YCo3B2 in P6/mmm, at 10 GPa / HSEsol / density of states within about 0.2 eV of the Fermi level 0.293 states/eV per atom
ordered In0.5Al0.5Au in P4/mmm / r2SCAN+SOC / density of states within about 0.2 eV of the Fermi level 0.360 states/eV per atom / mean Fermi velocity 10.97 10⁵ m/s
hcp Ag, shear strain of +0.75% between the [11-20] and [0001] directions / DFT (LDA) / density of states within about 0.2 eV of the Fermi level 0.275 states/eV per atom / mean Fermi velocity 13.50 10⁵ m/s / energy relative to the unstrained cell 0.004 meV/atom / shear stress 0.125 GPa
CuGa2Pd2Y in P-3m1 / DFT (LDA) / density of states within about 0.2 eV of the Fermi level 0.465 states/eV per atom
Al3RuTa2 in R-3m / DFT (LDA) / density of states within about 0.2 eV of the Fermi level 0.764 states/eV per atom
Ti2CrN in R-3m, on the lattice of Zr2CrN / DFT (LDA) / density of states within about 0.2 eV of the Fermi level 1.296 states/eV per atom / mean Fermi velocity 1.648 10⁵ m/s / spin polarisation near the Fermi level -0.64 % / largest spin moment on one atom 3.572 μB
InIr3 in Pm-3m / DFT-PBEsol / density of states within about 0.2 eV of the Fermi level 1.022 states/eV per atom / shear modulus (Hill average) 96.04 GPa / Young's modulus (Hill average) 258.4 GPa / elastic constant C11 351.2 GPa / elastic constant C12 242.6 GPa / elastic constant C44 140.6 GPa
GdNi2 in Fd-3m / PBEsol+U / density of states within about 0.2 eV of the Fermi level 0.470 states/eV per atom / largest spin moment on one atom 6.918 μB
Al2AsGaN2 in I-4m2 / DFT (r2SCAN) / density of states within about 0.2 eV of the Fermi level 0.096 states/eV per atom / Drude plasma energy (mean over directions) 1.708 eV / Drude plasma energy (in the basal plane) 2.030 eV / Drude plasma energy (along c) 0.717 eV / resistivity times mean free path, ρλ (mean over directions) 66.42 10⁻¹⁶ Ω m² / resistivity times mean free path, ρλ (in the basal plane) 46.95 10⁻¹⁶ Ω m²
W3Ta in Pm-3n / DFT-PBEsol (remark: doubtful) / density of states within about 0.2 eV of the Fermi level 0.668 states/eV per atom
RhSc2Zn in P4/mmm / hybrid DFT (HSE06) / density of states within about 0.2 eV of the Fermi level 0.368 states/eV per atom / shear modulus (Hill average) 55.57 GPa / Young's modulus (Hill average) 141.7 GPa / elastic constant C11 177.3 GPa / elastic constant C12 70.93 GPa / elastic constant C13 78.93 GPa
Pd2SrZr in P4/mmm, (001) plane strained biaxially by -0.5% / MN12-SX / density of states within about 0.2 eV of the Fermi level 0.527 states/eV per atom / mean Fermi velocity 5.001 10⁵ m/s
HfNi6Al in P4/mmm / DFT-PBEsol / density of states within about 0.2 eV of the Fermi level 0.744 states/eV per atom / shear modulus (Hill average) 93.35 GPa / Young's modulus (Hill average) 242.8 GPa / elastic constant C11 284.2 GPa / elastic constant C12 157.1 GPa / elastic constant C13 168.4 GPa
W2MoGeC4 in P3m1, +1% biaxial strain in the (11-20) plane / DFT (r2SCAN) / density of states within about 0.2 eV of the Fermi level 0.470 states/eV per atom / energy relative to the unstrained cell 2.669 meV/atom / mean in-plane stress, positive in tension 3.550 GPa
TiW3 in Cmcm / DFT (LDA) / density of states within about 0.2 eV of the Fermi level 0.821 states/eV per atom
AuCu in Pmma / DFT (LDA) / density of states within about 0.2 eV of the Fermi level 0.269 states/eV per atom / mean Fermi velocity 10.69 10⁵ m/s